DFT results

* cubic CrFe3 [#223]: r2SCAN (remark: doubtful) magnetization M 1.40 μ_B/atom
* HfSi3C4 [P-43m], Imm2 order with 50% unlike pairs: PBEsol enthalpy of formation -0.05 eV per atom
* orthorhombic Y4S3O4 [#38]: HSE06 cell parameter a 8.136 Å, unit cell dimension b 3.763 Å, cell length c 12.06 Å, mass per unit volume 4.641 g cm⁻³, mean nearest-neighbour distance 2.262 Å, shortest Y–neighbor distance in the first coordination shell 2.186 Å
* orthorhombic TaCo6Ti5 [#65]: r2SCAN mass per unit volume 7.907 g cm⁻³, mean nearest-neighbour distance 2.588 Å, cell parameter a 4.242 Å, unit cell dimension b 12.72 Å, cell length c 6.022 Å, mean first-shell distance at the Ti site 2.691 Å
* tetragonal ordered Nb0.375Ta0.625 [#123]: r2SCAN DOS within ~0.2 eV of EF 1.344 states/eV per atom
* tetragonal Cu2GaScS4 [#82]: PBEsol me* 0.78 m_e
* rhombohedral Pb2SnCdTe4 [#160], R3m ordered phase, 10% dissimilar pairs: MS-B86bl (remark: doubtful: it includes the strain energy of another functional's geometry) energy relative to the R-3m ordering 0.172 meV/atom
* monoclinic AuAg2Bi4 [#12]: PET-OMAD-S (machine-learned potential) lowest q = 0 optical phonon frequency ν_opt (minus sign if imaginary) 36.87 cm-1
* cubic CoPtPdCu [#216]: HSE06 magnetization M 0.65 μ_B/atom
* rhombohedral ordered PbHgS0.5Se1.5 [#160]: r2SCAN cell volume per atom 32.9 Å³/atom
* orthorhombic SrScS2 [#74], P-1 atomic arrangement: PBEsol cell volume per atom 21.3 Å³/atom
* cubic KBaP [#216], (110)-plane biaxial strain: +1.2%: LDA (remark: doubtful) harmonic average of the effective mass of holes over crystal directions 1.125 m_e